With HSE, we obtain for O-deficient, Al-doped monoclinic Hf0.25Zr0.75O2 (P21/c), 12.5% of cation sites holding Al and 3.12% of O sites empty for charge neutrality (0 GPa, Zr21Hf7Al4O62 quasirandom supercell, single configuration) an orientationally averaged static dielectric constant, clamped cell of 19.0, a lowest principal static κ at fixed strain of 15.7, a median principal value of the static relative permittivity tensor, constant strain of 20.4 and a highest principal static relative permittivity at constant strain of 21.0.
With r2SCAN+rVV10, we obtain for an unsupported 7-cation-layer slab model of the (0001) surface of α-Al2O3 (corundum, R-3c) ((hkl) relative to a 4.8 Å × 4.8 Å × 13.0 Å cell, 2 × 2 in-plane supercell, adsorbate-free, 2 Ca on Al sites with 1 V_O per 78 Å² cell, dopants in the slab's central layers) (remark: not checked against measurements; includes a lasting rearrangement of the host; the k-mesh can miss a band edge) an ionization energy (IE) on the side with the higher vacuum energy of 6.37 eV, a depth of the valence band maximum below the lower of the two surface vacuum levels of 5.94 eV, an electron affinity (EA) at the higher-vacuum-level face of 1.86 eV, an electron affinity relative to the lower of the film's two vacuum levels of 1.43 eV and a calculated energy band gap (counting any surface states) of 4.5 eV.
With transition-state theory on RPBE with r2SCAN+rVV10's prefactor, we obtain for an In monomer on Al(111) (remark: the same calculation in r2SCAN+rVV10 missed its lab check on barriers; only a scale, as the barrier is under 3 kT) a per-path rate constant for hopping in the lowest-barrier direction at 25 °C of 3.2e+11 s⁻¹, a per-path rate constant for hopping in the lowest-barrier direction at 100 °C of 4e+11 s⁻¹, a per-path rate constant for hopping in the lowest-barrier direction at 250 °C of 5.2e+11 s⁻¹ and a per-path rate constant for hopping in the lowest-barrier direction at 400 °C of 6e+11 s⁻¹.
Calculations on a magnesium substitutional on hafnium complexed with a carbon substitutional on oxygen in HZO in Pc, no. 7 (polar orthorhombic phase, Hf and Zr in alternate (001) planes, charge +1, spin 1/2, on the O site with 2 Hf and 1 Zr at a mean 2.11 Å, about C1 symmetry, nucleus: Mg with 6 O at 1.95 to 2.31 Å and 1 C at 2.23 Å, part of the defect, 2.23 Å from the atom with the most spin) with HSE (remark: this charge is never the stable one; the isotropic part lacks core polarization) yield a ²⁵Mg HFC principal component A_ii (smallest in magnitude) of -0.14 MHz, a ²⁵Mg principal hyperfine coupling constant of intermediate magnitude of 1.68 MHz and a largest-magnitude principal value of the ²⁵Mg hyperfine tensor of 1.82 MHz.
With r2SCAN+rVV10, we obtain for the ligand transfer F* + HCl → Cl* + HF, which hands Cl to the added Zn atom (originally bonded to 5 F) on ZnF2(110) slab with one more ZnF2 unit (surface unit cell of 1.65 nm²) (remark: the product has a lower form) a ZPE(separated products) − ZPE(separated reactants) of 0.03 eV.
With r2SCAN+rVV10, we obtain for initially bare C-type (bixbyite) Y2O3(111) after HBr adsorption to a surface coverage of 1.5 per square nanometer (surface unit cell of 1.94 nm²) a Bader charge state (average net charge) of newly added H attached to 1 O of 0.57 e and an average H–O bond length of added H bonded to 1 O of 0.961 Å.
With TASK, we obtain for an O vacancy near the interface of amorphous Al2O3 on amorphous SiO2 (2.6 Å into the amorphous Al2O3 from interface 1) (remark: one site in one model; a nearby site is lower; a lower state of another sort isn't counted; a lower structure may be missing; the same calculation in HSE06 missed its lab check) a (+2/+1) charge transition level above the VBM of amorphous Al2O3 of 2.33 eV.
Calculations on an oxygen vacancy defect complexed with an aluminum substitutional on lanthanum in A-lanthanum oxide (charge +2, at a 6-fold site of O, 4-fold site of O and a 4-fold site of O, C1 symmetry, local vibrational mode: the 2nd highest of 4, mainly a stretch of O-Al) with PBEsol at r2SCAN's lattice (remark: its lab check passed, but had no case like this) yield a ν_harm of 623 1/cm.
Calculations on an O atom (bonded to 2 In and 1 Ga; 3.00 Å from the defect) at an O vacancy holding one H (charge +1; as H on metal; the missing O was bonded to 3 In and 1 Ga; nearest metals In at 2.1 Å, In at 2.3 Å, In at 2.3 Å, Ga at 2.4 Å and Ga at 3.7 Å) in amorphous 3:2:1 indium-gallium-zinc oxide with r²SCAN (remark: not checked against measurements; a learned potential made the glass; without the cell's charged background, about 0.2 eV higher per unit of positive charge; with the core hole its sign may differ) yield an initial-state O 1s binding energy relative to the average for oxygen in the defect-free film of -0.21 eV and a defect-induced initial-state shift in the O 1s binding energy of the same atom of 0.10 eV.
With r2SCAN+rVV10 on r2SCAN geometries, we obtain for one impact of a neutral 25 eV N atom on reconstructed clean β-Si3N4(0001) (perpendicular impact, aimed 1.78 Å laterally from a N atom lying 0.8 Å beneath the top and 0.46 Å from a Si atom 1.9 Å beneath the top, 0 K slab) (remark: not checked against measurements; one trajectory, not a mean) a permanent energy change from the N impact (relaxed slab with the N and any ejected species at rest, vs. untouched slab and free projectile) of -1.31 eV.
Calculations on a cobalt substitutional on hafnium in zircon-type hafnium silicate (charge +1, spin 3, about C1 symmetry, nucleus: O with 1 Si at 1.63 Å, 1 Co at 1.97 Å and 1 Hf at 2.25 Å, 1.97 Å from the atom with the most spin) with HSE (remark: a lower, rearranged state exists; the ground state is unsure) yield a ¹⁷O principal hyperfine coupling constant (smallest in magnitude) of -8.82 MHz, an intermediate-magnitude principal value of the ¹⁷O hyperfine tensor of -12.9 MHz, a ¹⁷O HFC principal value A_ii (greatest in magnitude) of -16.7 MHz and a core-polarisation term of the isotropic ¹⁷O HFCC of 2.66 MHz.
With LAK ΔSCF on r2SCAN geometries, we obtain for an O atom (of a hydroxyl; neighbours Ga at 1.94 Å (which has 4 O), In at 2.29 Å (5 O), In at 2.35 Å (6 O); H at 0.978 Å; 0.98 Å from the defect) at interstitial H (charge +1; as a hydroxyl; nearest metals Ga at 2.4 Å, In at 2.6 Å, In at 2.7 Å, In at 3.4 Å and In at 3.6 Å) in amorphous In-Ga oxide (In:Ga = 3:1) (remark: a learned potential made the glass; without the cell's charged background, about 0.2 eV higher per unit of positive charge) an O 1s BE shift vs. mean O BE of the defect-free film of 2.96 eV.